amorphous SiO2 with 4.1 OH per nm², band of the rock of CH2 bonded to C and N (mixed with the rock of CH3 bonded to C; one mode per cell) at the reacting site after the step O-H* + (O)2Hf(NEtMe)2* → (O)3Hf(NEtMe)* + HNEtMe (earlier: Hf(NEtMe)4 binds at O-H and loses NEtMe as HNEtMe, then the grafted group loses NEtMe as HNEtMe to another O-H), 1.5 nm² cell by r2SCAN+rVV10 (remark: not checked against measurements; one small patch, and a learned potential made the glass; the product may have lower forms) -> I_IR per cell (E ⊥ surface) 5.2 km/mol